Calculated properties

[r2SCAN+rVV10] SnSiO₄ (No. 17): hole mass (harmonic mean over directions) = 3.098 m_e
[PBEsol] AgSbSe (No. 31) (remark: without LO-TO splitting): highest zone-center phonon = 197 cm⁻¹
[r2SCAN] Au₂SbTe (No. 187), in the unit cell of Cu₂SbTe (remark: doubtful): mean Fermi velocity = 11.04 10⁵ m/s
[PBEsol] Sc₆PtAl₂ (No. 189), in the unit cell of Hf₆PtAl₂ (remark: without LO-TO splitting): highest zone-center phonon = 288 cm⁻¹
[r2SCAN] Ru₂CuAl (No. 123), in the unit cell of Pt₂CuAl: mean distance to the nearest neighbour = 2.643 Å, mean distance from the Ru site to its 12 nearest neighbours = 2.699 Å
[MS2] VNi (No. 123): volume = 11.5 Å³ per atom
[SevenNet-l3i5 (machine-learned potential)] Ba₂CuZn (No. 160), pressure: 1.5 GPa (remark: without LO-TO splitting): highest zone-center phonon = 193 cm⁻¹
[LDA] ZrNbSn (I4/mmm): volume = 20.4 Å³ per atom
[LDA] LiNbO₂ (lithium niobite) (No. 194), [11-20] axis strained uniaxially by +1%: theoretical smallest direct gap = 1.514 eV
[r2SCAN] Mg2V2O7 (C2/m): formation energy = -2.77 eV per atom; vs measured: Mg2V2O7 (phase not stated): formation enthalpy = -2836 kJ/mol, or -2.672 eV/atom (298 K)
[PBEsol] Li₂PbF₆ (lithium hexafluoroplumbate) (No. 162): elastic constant C33 = 98.44 GPa, elastic constant C44 = 43.21 GPa, Poisson's ratio (Hill average) = 0.259, longitudinal speed of sound in a polycrystal = 4.290 km/s, transverse speed of sound in a polycrystal = 2.447 km/s, elastic Debye temperature = 359.4 K
[PBEsol] Sr₂PbO₄ (strontium orthoplumbate) (No. 139): hole mass (harmonic mean over directions) = 1.424 m_e